DFT results

According to transition-state theory on optB88-vdW//r2SCAN+rVV10 (no better than guessing on published processes), the initial uptake of HfCl4 after the inhibitor butyl(dimethylamino)dimethylsilane (100 Pa; a full layer wherever it stays) on W(110) (bare) against a-Si$_3$N$_4$ terminated by NH$_2$ at 4.3 per nm² and NH at 4.3 per nm² (at 10 Pa precursor) (remark: r2SCAN+rVV10 missed its lab check on sticking probabilities; first steps on ideal surfaces, not a film's selectivity; one patch of a glass that a learned potential made; the limits are for a further step that takes 1 s or no time; the slab has a lower form; this approach missed its lab check on selectivity; uptake on Si3N4 may be too high; uptake on W(110) is rough) has a lower bound on log10 of the ratio of uptake rates, W(110) to Si$_3$N$_4$, at 150 °C of -2.4, a lower bound on log10 of the ratio of uptake rates, W(110) to Si$_3$N$_4$, at 250 °C of -5.3, a lower bound on log10 of the ratio of uptake rates, W(110) to Si$_3$N$_4$, at 350 °C of -7.3, an upper limit of log10 of the uptake rate on W(110) over that on Si$_3$N$_4$ at 150 °C of 0.0, an upper limit of log10 of the uptake rate on W(110) over that on Si$_3$N$_4$ at 250 °C of 0.0 and an upper limit of log10 of the uptake rate on W(110) over that on Si$_3$N$_4$ at 350 °C of -0.1.